DFT results

Neutral interstitial platinum in tetragonal Sr2RuPt3Ge4 (P-4m2) (30-atom cell, μi = μi(pure element)) was studied in MACE-MPA-0 (machine-learned potential) (remark: doubtful), where its defect formation energy equals 1.32 eV. Within optB88-vdW, a neutral Ga interstitial in In3Ga5P8 (Cm) (48-atom cell) is found to have a calculated E_gap (HOMO-LUMO) of 0.000 eV. The (1 0 0) face of orthorhombic BaZnO2 (Pna21) (12.6 Å thick layer) was studied in MS0, where its calculated E_gap equals 2.03 eV. A tin atom occupying an antimony lattice site (5-fold site) in tetragonal CuTi2Sb3 (P-4m2) (site fraction 1/12) was studied in PBEsol, where its N(E) within ~0.4 eV of EF equals 0.746 states/eV per atom.